Calculated properties

At the r2SCAN+rVV10 level, the band of the skeletal bend at Si bonded to three Cl and O (mixed with the antisymmetric Si-Cl stretch of Cl bonded to Si; bend of OH bonded to Hf; one mode per cell) at the reacting site after the step Hf-O-H* + SiCl4 → Hf-O-SiCl3* + HCl (earlier: HfCl4 binds at O-H and loses Cl as HCl, then H2O replaces the grafted group's Cl with OH, releasing HCl (three times)) on low-cristobalite SiO2(101) (single-silanol coverage: 4.9 nm⁻²) (cell covering 1.6 square nanometres) (remark: such values missed their lab check in r2SCAN+rVV10; the product may have lower forms) shows a harmonic normal-mode frequency of 624 cm-1. At the PBEsol at r2SCAN's lattice level, Bi on Si's site next to interstitial C in diamond cubic Si (Fd-3m) (charge +1, Cs symmetry, local vibrational mode: the 2nd highest of 3, mainly a stretch of Si-C) shows a vibrational wavenumber in the harmonic approximation using a cell with 64 sites and a single k point of 901 cm-1.